Calculated properties

crystal	space group	case	functional	shortest Cl-Pt distance [Å]	shortest Cl-Al distance [Å]	distance of Cl from the nearest ideal Al site (a vacated one) [Å]
platinum dialuminide	No. 225	Cl_i, lowest-energy site, Cl coordinated by 3 Pt and 4 Al, host Al pushed off lattice sites	r2SCAN meta-GGA	2.44	2.50	0.77